Formula	Space group	Case	Method	Result	measured
BaMg₂WN₄	I-42m, tetragonal	-	HSE06	theoretical smallest direct band-gap energy E_g,dir 3.76 eV	-
Ac₂PbSe	Cmcm, orthorhombic	-	r2SCAN+rVV10	heat of formation -1.41 eV atom⁻¹	-
Ni2BeSi2	P-3m1	-	phonons alone in r2SCAN, at 300 K	electronic mean free path ℓ at T = 300 K calculated with r²SCAN 20.8 nm	-
CsTl₃Sn₄S₆(12-32) slab	R3, rhombohedral	-	r2SCAN+rVV10	surface formation energy 0.26 J m-2	-
NiS(110) slab	P2₁3, cubic	no spin	PBEsol	surface formation energy 0.55 J m-2	-
Sc3NiC4	Immm	-	LDA	shear modulus μ 138 GPa; Young's modulus (Y) 338 GPa	-
Mg₅Hg₂Ga	I4/mcm, tetragonal	-	r²SCAN	volume 20.6 A^3/atom	-
Cs₂RbH₃	P-3m1, trigonal	element: H	r2SCAN, harmonic	one-dimensional root-mean-square displacement of hydrogen at 298 K from r2SCAN 0.229 Å	-
NaCoGe₂O₆	C2/m, monoclinic	-	r²SCAN	density ρ 4.55 g/cc; energy above the convex hull of competing phases 18 meV/atom; cohesive energy per atom 4.78 eV atom⁻¹	-
TlBi₃Te₂I₆	C2, monoclinic	-	r2SCAN+rVV10	shear modulus μ 5 GPa; Young's modulus (Y) 14 GPa	-
chalcopyrite ZnSiN₂	-	temperature: 300, grain: 20	r²SCAN	r2SCAN-BTE phonon thermal conductivity at 300 K, maximised over all directions 57.89 W/mK; isotopically pure average lattice thermal conductivity at 300 K (r2SCAN, BTE) 56.75 W/mK; fractional four-phonon contribution to the inverse lifetime of heat-carrying phonons at 300 K from Boltzmann transport theory at the r2SCAN level 3.5 %; MFP below which phonons contribute 50% of κ_lat at 300 K (r²SCAN, BTE) 636.7 nm; phononic thermal conductivity κ_ph parallel to the crystallographic a axis at 300 K from the BTE at the r2SCAN level 52.38 W/mK; κ_ph(300 K) parallel to b from the Peierls–Boltzmann equation at the r²SCAN level 52.38 W/mK	-
V₅ReN₃	Cm, monoclinic	-	r²SCAN	shear modulus μ 143 GPa; Young's modulus (Y) 370 GPa	-
Mo₃CH₂	Immm, orthorhombic	-	r2SCAN with the coupling to phonons	r2SCAN Sommerfeld coefficient 10.82 mJ/(mol K²)	-
Rb4KTlCd2Ga2Se8	P21	temperature: 300	r²SCAN	r2SCAN-BTE phonon thermal conductivity at 300 K, maximised over all directions 0.32 W/mK; isotopically pure average lattice thermal conductivity at 300 K (r2SCAN, BTE) 0.25 W/mK; fractional four-phonon contribution to the inverse lifetime of heat-carrying phonons at 300 K from Boltzmann transport theory at the r2SCAN level 18.7 %; MFP below which phonons contribute 50% of κ_lat at 300 K (r²SCAN, BTE) 3.5 nm; phononic thermal conductivity κ_ph parallel to the crystallographic a axis at 300 K from the BTE at the r2SCAN level 0.20 W/mK; κ_ph(300 K) parallel to b from the Peierls–Boltzmann equation at the r²SCAN level 0.22 W/mK	-
RbBiO₂	Pbcm, orthorhombic	-	r2SCAN+rVV10	B_0 19 GPa	-
Cu₂BeGeS₄	I-4, tetragonal	-	r²SCAN	magnetic moment per atom 0.00 Bohr magnetons per atom	-
KNaLiAs	R3m, rhombohedral	-	r²SCAN	magnetic moment per atom 0.00 Bohr magnetons per atom	-
Zr₆CoSn₂	P-62m, hexagonal	-	r²SCAN	shear modulus μ 58 GPa; Young's modulus (Y) 149 GPa	-
LiAl₄O₅(OH)₃	R3m, rhombohedral	-	HSE06	theoretical E_gap 7.44 eV	-
LaTi₇O₁₂	P1, triclinic	-	r2SCAN+U	B_0 192 GPa	-
CaO2	I41/acd	gap: G0W0	G₀W₀@r2SCAN	theoretical G0W0 direct quasiparticle gap 6.47 eV	-
Li2CaSn2Te4	R3m	-	r2SCANh	theoretical smallest direct band-gap energy E_g,dir 1.32 eV; theoretical band gap with SOC 1.09 eV; density ρ 5.02 g/cc; energy above the convex hull of competing phases 30 meV/atom	-
ScZr₄Os₅(11-2) slab	C2/m, monoclinic	-	r²SCAN	vacuum work function 4.34 eV	-
PbFe₂O₄	Pnma, orthorhombic	double counting: following, bands: pbesol, kelvin: 600, wavelength: 633	PBEsol+DMFT at 600 K with no U on the anions, paramagnetic, at long wavelengths	static electronic refractive index (DFT+DMFT) 2.45	-
CdInPS	P3m1, trigonal	-	r²SCAN	volume 25.6 A^3/atom	-
LaAsTe	Pnma, orthorhombic	-	r2SCAN+rVV10	theoretical smallest direct band-gap energy E_g,dir 0.26 eV	-
Sr₃SnS₄	R-3m, rhombohedral	-	r²SCAN	volume 27.0 A^3/atom	-
boehmite (AlO(OH))	Cmc2₁, orthorhombic	-	HSE06	theoretical smallest direct band-gap energy E_g,dir 7.24 eV	-
ZnIn₂HfN₄(010) slab	Pmn2₁, orthorhombic	-	r2SCAN+rVV10	surface formation energy 1.70 J m-2	-
YBiZrO5	R3m	(10-11) surface	r2SCAN+rVV10	surface formation energy 0.69 J m-2	-
NaTaO3	R-3c	-	HSE06	theoretical smallest direct band-gap energy E_g,dir 4.18 eV; density ρ 7.07 g/cc; energy above the convex hull of competing phases -49 meV/atom	NaTaO3 (orthorhombic perovskite, Pnma): band gap 4.0 eV; NaTaO3 (perovskite type, Pnma): density 7.119 g/cm³ (X-ray cell volume)
Eu3Ta2O8	I41/a	-	r²SCAN	heat of formation -3.23 eV atom⁻¹	-